[r2SCANh] AuTi15O32 (P-1): volume = 10 Å³ per atom
[DFT-r2SCAN] B33 HfNi (Cmcm): volume = 16 Å³ per atom
[r2SCAN+rVV10] MgSi4C4O (P-3m1): volume = 10 Å³ per atom
[DFT-r2SCAN] Nd2Ni12As7 (P-6): volume = 14 Å³ per atom
[DFT-r2SCAN] Ca2Ir2Sn (C2/c): volume = 22 Å³ per atom
[DFT-r2SCAN] Cu15Sb4BTe20 (P-4): volume = 27 Å³ per atom
[DFT-r2SCAN] CsAlGeO4 (Pna21): volume = 17 Å³ per atom
[r2SCANh] Ga15Al16Ge2As31 (R3m), spin polarization neglected: volume = 23 Å³ per atom